Calculated properties

substrate-free film of 6 cation layers cut parallel to (0001) from a wurtzite-type GaN crystal (P63mc), 2×2 supercell, 3 OH⁻ adsorbed on the positive surface and as many H⁺ on the negative surface per 35 Å² cell by r2SCAN+rVV10 (remark: not checked against measurements) → in-plane surface stress τ in the direction of the 6.37 Å cell vector (positive in tension) 1.89 N/m, τ_⊥ (surface stress normal to the 6.37 Å cell edge, tension positive) 1.33 N/m, absolute shear surface stress along the 6.37 Å lattice vector 0.00 N/m